Crystal & Space group & Case & Functional & Remark & Result \\
\hline
amorphous phase of In-Ga-Zn-O with 2:1:1 cation stoichiometry & - & hydroxyl's O at interstitial H (charge -1; with two electrons trapped on metals) & HSE06 ΔSCF on r2SCAN geometries & a learned potential made the glass; without the cell's charged background, about 0.2 eV higher per unit of positive charge; most sites may ionize in a larger cell; some sites aren't minima in HSE06; most sites include a lasting rearrangement of the glass; most sites are probably less stable than at charge +1 & mean O 1s binding energy of the 3 sites bound to 1 In, 1 Ga and 1 Zn minus that of all O atoms in the defect-free film 2.02 eV; O 1s XPS binding energy shift from the oxygen average of the defect-free film, mean of the 3 sites coordinated to 1 In and 2 Zn 0.81 eV \\
HfO2/Ga-terminated GaAs(001) & - & O atom (bonded to 2 Ga at 1.90 Å and 1 Hf at 2.08 Å; at the interface) in a stack & HSE06 ΔSCF & atoms' shifts narrowly missed their lab check; one small model of the interface & O 1s chemical shift from the average binding energy in the bulk-like region of the amorphous HfO2 0.33 eV \\
Hf0.5Zr0.5O2 (orthorhombic, (100) orientation) on SiO2 (amorphous) & - & O atom (bonded to 1 Zr at 2.08 Å and 2 Hf at 2.10 to 2.23 Å; 1.9 Å into the orthorhombic Hf0.5Zr0.5O2 from the interface) in a stack & PBEsol ΔSCF on HSE06 geometries & atoms' shifts narrowly missed their lab check; one small model of the interface; the alloy is an ordered stand-in & O 1s CLS (ref. mean BE inside o-Hf0.5Zr0.5O2) 0.04 eV; initial-state part of the O 1s shift (relative to the mean line inside the orthorhombic Hf0.5Zr0.5O2) 0.05 eV; final-state (screening) part of the O 1s shift (relative to the mean line inside the orthorhombic Hf0.5Zr0.5O2) -0.01 eV \\
SiO2 on Si0.75Ge0.25(001) pseudomorphic to Si & - & O atom (bonded to 2 Si at 1.62 to 1.63 Å with an angle of 145°; 2.6 Å from the defect's centre; 1.5 Å into the amorphous SiO2 from the interface) at an O vacancy with added F (charge +1; 1.8 Å into the amorphous SiO2 from the interface) in a stack & HSE06 ΔSCF & atoms' shifts narrowly missed their lab check; one small model of the interface; the alloy is an ordered stand-in & E_B − ⟨E_B⟩ for O 1s (average taken inside the amorphous SiO2 without the defect) 0.17 eV \\
m-HfO2(010) with TiN(001) top and bottom electrodes and 3.7 additional O atoms per nm² & - & O atom (bonded to 3 Hf at 2.00 to 2.08 Å; 3.1 Å from the defect's centre; 4.4 Å into the monoclinic HfO2(010) from the electrode's outer plane) at interstitial O (1.7 Å into the monoclinic HfO2(010) from the electrode's outer plane) in a stack & r2SCAN ΔSCF & atoms' shifts narrowly missed their lab check; one small model of the interface; includes a wider rearrangement of the stack; the shift's zero is unsure by a few tenths of an eV & oxygen 1s core-electron binding energy relative to its average between 3 and 5.5 Å from the metal in defect-free monoclinic HfO2(010) -0.13 eV \\
a-La2O3 on a-SiO2 & - & O atom (bonded to 1 Si at 1.61 Å and 2 La at 2.59 to 2.63 Å; 0.6 Å into the amorphous La2O3 from the interface) in a stack & HSE06 ΔSCF & atoms' shifts narrowly missed their lab check; one small model of the interface & O 1s chemical shift from the average binding energy in the bulk-like region of the amorphous La2O3 1.69 eV \\
amorphous InGaZnO4 of low density (4.75 g/cm³) & - & O atom (neighbours Zn at 2.03 Å (which has 5 O), In at 2.04 Å (4 O), In at 2.13 Å (5 O); 2.52 Å from the defect) at an O vacancy (charge +2; the missing O was bonded to 3 In; nearest metals In at 2.2 Å, In at 2.3 Å, In at 2.6 Å, Ga at 3.3 Å and Zn at 3.7 Å) & HSE06 ΔSCF on r2SCAN geometries & not checked against measurements; a learned potential made the glass; includes a lasting rearrangement of the glass; without the cell's charged background, about 0.2 eV higher per unit of positive charge & O 1s binding energy relative to the average for oxygen in the defect-free film 0.31 eV \\
α-cristobalite SiO2(101) with 4.9 single silanols per nm² & - & O atom (in C6H19HfInN3O2; bonded to Hf and In; accepting an H bond from O) of the adsorbed product of the step In-O-H* + Hf(NMe2)4 → In-O-Hf(NMe2)3* + HNMe2 (earlier: InMe3 binds at O-H and loses Me as CH4, then H2O replaces the grafted group's Me with OH, releasing CH4 (twice)), coverage 0.61 per nm² & PBEsol ΔSCF on r2SCAN+rVV10 geometries & not checked against measurements; the product may have lower forms & O 1s binding energy shift relative to O bonded to 2 H in gas-phase H2O -3.74 eV \\
amorphous GaZnO_x (Ga/Zn = 1/5) & - & O atom (neighbours Ga at 1.90 Å (which has 4 O), Zn at 1.96 Å (4 O), Zn at 2.04 Å (4 O), Zn at 2.05 Å (4 O); 2.46 Å from the defect) at interstitial H (charge -1; as H on metal; nearest metals Ga at 1.6 Å, Zn at 2.0 Å, Zn at 2.8 Å, Zn at 2.9 Å and Zn at 3.1 Å) & HSE06 ΔSCF on r2SCAN geometries & not checked against measurements; a learned potential made the glass; usually not the lowest form at this charge; includes a lasting rearrangement of the glass; without the cell's charged background, about 0.2 eV higher per unit of positive charge & O 1s binding energy relative to the average for oxygen in the defect-free film 0.14 eV \\
wurtzite ZnO & P63mc & Sn on Zn's site next to Sn on Zn's site, charge +2, atom: O with 1 Sn at 2.02 Å and 3 Zn at 2.06 to 2.07 Å, 2.0 Å from the defect & HSE06 ΔSCF on r2SCAN geometries & such values missed their lab check & binding-energy shift of the O 1s photoemission peak from its position in the defect-free material 1.45 eV \\
amorphous InZnO_x (In/Zn = 1/1) & - & O atom (of a hydroxyl; neighbours Zn at 1.97 Å (which has 4 O), Zn at 2.06 Å (4 O), Zn at 2.46 Å (5 O); H at 1.024 Å; 1.02 Å from the defect) at interstitial H (charge +1; as a hydroxyl; nearest metals Zn at 2.2 Å, Zn at 2.3 Å, In at 2.4 Å, Zn at 2.8 Å and In at 2.9 Å) & LAK ΔSCF on r2SCAN geometries & a learned potential made the glass; without the cell's charged background, about 0.2 eV higher per unit of positive charge & O 1s binding energy relative to the average for oxygen in the defect-free film 0.75 eV \\
amorphous InGaO_x (In/Ga = 3/1) & - & O atom (neighbours Ga at 1.82 Å (which has 4 O), Ga at 1.91 Å (5 O), In at 2.15 Å (6 O)), defect-free, melt-quenched sample 4 & HSE06 ΔSCF on r2SCAN geometries & not checked against measurements; a learned potential made the glass & O 1s binding energy relative to the average for oxygen in the defect-free film -0.33 eV \\
m-HfO2 & - & Sn dopant on a Hf site, charge 0, atom: O with 1 Sn at 2.11 Å and 3 Hf at 2.18 to 2.28 Å, 2.1 Å from the defect & r2SCAN ΔSCF & such values missed their lab check & O 1s XPS chemical shift vs. the equivalent site in the defect-free crystal 0.09 eV; O 1s XPS chemical shift vs. the mean of all oxygen sites in the defect-free crystal 0.34 eV; O 1s initial-state CLS vs. the equivalent site in defect-free bulk 0.21 eV; final-state relaxation contribution to the O 1s BE shift from the perfect-lattice value at the same site -0.12 eV \\
beta-Si3N4 & - & Mg dopant on a Si site adjacent to an O dopant on a N site, charge -1, on the N site with 3 Si at 1.73 Å, atom: O with 2 Si at 1.68 to 1.69 Å and 1 Mg at 1.98 Å, part of the defect & HSE06 ΔSCF on r2SCAN geometries & such values missed their lab check & O 1s core-level shift with respect to O_N in the +1 charge state -1.97 eV \\
bare Pnma-NiSi(010) (shortest cell edge along b) & - & O atom (bonded to C, and to Si of the surface; accepting an H bond from O) of intact adsorbed acetylacetone (enol), surface coverage 0.89 nm⁻² & PBEsol ΔSCF on r2SCAN+rVV10 geometries & not checked against measurements; the thin slab distorts; the surface is metastable, as it has a lower form & core-level O 1s binding-energy shift (relative to O bonded to C in gaseous Hacac, after adding the adsorbate-free surface's work function) -0.12 eV \\
SiO2 on the polar faces of GaN & - & O atom (bonded to 3 Si at 1.76 to 1.84 Å; 2.8 Å from the defect's centre; 2.9 Å into the amorphous SiO2 from the interface at the Ga face (0001) of GaN) at an O vacancy (charge +2; 4.4 Å into the amorphous SiO2 from the interface at the Ga face (0001) of GaN) in a stack & HSE06 ΔSCF & atoms' shifts narrowly missed their lab check; one small model of the interface; includes a wider rearrangement of the stack; atoms move off their sites; the defect has rebonded away from its first site & E_B − ⟨E_B⟩ for O 1s (average taken inside the amorphous SiO2 without the defect) 1.91 eV \\